Computed values

| crystal | symmetry | case | method | remark | result |
|---|---|---|---|---|---|
| Ti6GaSn2 | P-62m | - | PET-MAD-S 1.6 (machine-learned potential) | - | c44 71.22 GPa; ν (Hill average) 0.314; longitudinal sound velocity vl (polycrystalline) 5.350 km/s; transverse sound velocity vt of the polycrystalline aggregate 2.784 km/s; Debye temperature from elastic constants 352.6 K |
| Hf2CO | P4/nmm, #129 | - | hybrid DFT (HSE06) | without LO-TO splitting | highest-frequency Γ mode without LO–TO splitting 580 cm⁻¹ |
| CuNb2Sb3 | P-4m2, #115 | +1.5% [001] uniaxial strain, lateral dimensions fixed | hybrid DFT (HSE06) | - | softest optical mode frequency at q = 0 (negative if unstable) 91.81 cm⁻¹ |
| GaAlB2As4 | Amm2, #38 | - | DFT (r2SCAN) | - | electron band mass 0.24 m0 |
| NiAs-type NbS | - | biaxial ε∥ = +1.5%, (10-10) plane | DFT-LDA | without LO-TO splitting | highest-frequency Γ mode without LO–TO splitting 389 cm⁻¹ |
| Rb2PdF6 | P-3m1, #164 | - | vdW-DF2 | doubtful | harmonic mean of the directional hole effective masses 6.872 m0 |
| HfAuCu4 | F-43m, #216 | - | hybrid DFT (HSE06) | - | mean density of states in a window of roughly ±0.2 eV centred on EF 0.387 states/eV per atom |
| Ga3AlP2Sb2 | Cmm2, #35 | +4.5% [001] uniaxial strain | B3LYP | - | computed Eg^dir 0.933 eV; energy relative to the unstrained structure 13.06 meV/atom; uniaxial stress (tension positive) 3.732 GPa |
| Mg2EuAs2 | P-3m1, #164 | biaxial ε∥ = -1%, (0001) plane | CHGNet 0.3.0 (machine-learned potential) | without LO-TO splitting | highest-frequency Γ mode without LO–TO splitting 225 cm⁻¹ |
| YRhH6 | R-3m | - | DFT (r2SCAN) | - | electron band mass 0.54 m0 |
| Li4GaBr5 | I4/m, #87 | - | TASK | - | harmonic mean of the directional hole effective masses 0.512 m0 |
| Re3SnS6Se2 | P3m1 | - | r2SCAN+D3(BJ)-ATM+SOC | doubtful: it includes the strain energy of another functional's geometry | formation energy per atom -0.27 eV per atom |